{"formula": "magnesium zinc cobalt oxide MgZn4Co6O16", "sg": "Cm", "xc": "r2SCAN+U", "conduction-band effective mass [m_e]": 2.80}
{"formula": "C4H14Br2N2O", "sg": "C2/c", "xc": "r2SCAN+rVV10", "energy above the ground-state hull [meV atom⁻¹]": 101, "cohesive energy (E_coh) [eV per atom]": 3.84, "crystal density [g/cm³]": 2.07}
{"formula": "CaRh2GaSn intermetallic", "sg": "P4/nmm", "xc": "r2SCAN", "average Bader volume per Ca atom [Å3]": 14.1, "average Bader volume per Rh atom [Å3]": 23.2, "average Bader volume per Ga atom [Å3]": 16.1, "average Bader volume per Sn atom [Å3]": 22.1}
{"formula": "Ca2Ni4RhGe3", "sg": "P-4m2", "xc": "r2SCAN", "ωp [eV]": 4.15, "RMS Fermi velocity [×10⁵ m/s]": 3.67, "product of resistivity and mean free path [×10⁻¹⁶ Ω m²]": 11.4, "ωp,min [eV]": 2.38, "maximum plasma frequency [eV]": 4.80, "resistivity–mean free path product along the best axis [×10⁻¹⁶ Ω m²]": 8.79}
{"formula": "C12H10Eu2O16", "sg": "P-1", "xc": "HSE06", "theoretical smallest direct gap [eV]": 2.78}
{"formula": "SrPd4Zn8 intermetallic", "sg": "I4/mmm", "xc": "r2SCAN", "bare intraband plasma frequency ħω_p [eV]": 6.01, "minimum unscreened plasma energy over polarizations [eV]": 4.14, "lowest plasmon energy [eV]": 10.98, "plasmonic quality factor −ε1/ε2 at 633 nm": 1.3, "fraction of incident sunlight absorbed by an opaque specimen [%]": 27, "visible transmittance T_vis at a film thickness of 10 nm [%]": 41}
{"formula": "Ca2Ga3Sn intermetallic", "sg": "Cm", "xc": "r2SCAN", "wavelength of the reflectance dip [nm]": 620, "minimum reflectance of the dip [%]": 50}
{"formula": "TaNbMn intermetallic", "sg": "I4mm", "xc": "r2SCAN", "ωp [eV]": 5.39, "RMS Fermi velocity [×10⁵ m/s]": 6.70, "product of resistivity and mean free path [×10⁻¹⁶ Ω m²]": 11.7, "ωp,min [eV]": 4.21, "maximum plasma frequency [eV]": 5.90, "resistivity–mean free path product along the best axis [×10⁻¹⁶ Ω m²]": 9.71}